{"compound": "β-Ga₂O₃", "space_group": "C2/m", "system": "Pd atom occupying a Ga lattice site (Pd(Ga)), ground-state structure at each charge state q", "method": "r²SCAN", "remark": "not checked against measurements", "lowest principal value of the elastic dipole (positive if it expands the crystal) (charge +1, Fermi level at the valence band top) [eV]": 0.5, "middle principal value of the elastic dipole (positive if it expands the crystal) (charge +1, Fermi level at the valence band top) [eV]": 2.8, "highest principal value of the elastic dipole (positive if it expands the crystal) (charge +1, Fermi level at the valence band top) [eV]": 3.1}
{"compound": "clean a-HfO₂ surface", "system": "reaction aniline → NHPh* + H* (by N-H scission), simulation cell cross-section 1.19 nm²", "method": "ωB97M-V//r2SCAN+rVV10", "remark": "r2SCAN+rVV10 missed its lab check on barriers; one patch of a glass that a learned potential made", "activation barrier (from the adsorbed state) [eV]": 0.71, "transition-state energy (relative to the separated reactants) [eV]": -1.56}
{"compound": "L12 Al3Sc(111) / 4 atomic planes of hcp Ti(0001) / L12 Al3Sc(111) junction", "system": "bottom layer first, surface-cell ratio 1:4:1, strain ≤ 1%, close-packed directions parallel, both leads aligned", "method": "PBEsol + Landauer transport", "remark": "the same calculation in r2SCAN missed its lab check on sharp joins of pure metals; an idealized interface", "specific resistance [fΩ m²]": 4.98, "mean electron reflection probability [%]": 73.3, "Landauer conductance per area [×10¹⁵ S/m²]": 0.1474}
{"compound": "W", "space_group": "Im-3m", "system": "interstitial Br, most stable site, Br next to 5 W, host W displaced off the lattice sites", "method": "r²SCAN", "vibrational energy ħω of Br in the fixed host (lowest of three modes) [meV]": 20, "vibrational energy ħω of Br in the fixed host (middle of three modes) [meV]": 46, "vibrational energy ħω of Br in the fixed host (highest of three modes) [meV]": 46}